{"formula": "interstitial Cu in amorphous Ga2O3", "case": "charge state +1, averaged over cells", "xc": "r²SCAN", "remark": "a learned potential made the glass", "Bader charge of Cu (at the transition state of migration) [e]": 0.67, "net spin moment (at the transition state of migration) [μB]": 0.0, "distance from Cu to its nearest atom (at the transition state of migration) [Å]": 1.98, "strain energy of the glass (at the transition state of migration) [eV]": 1.14}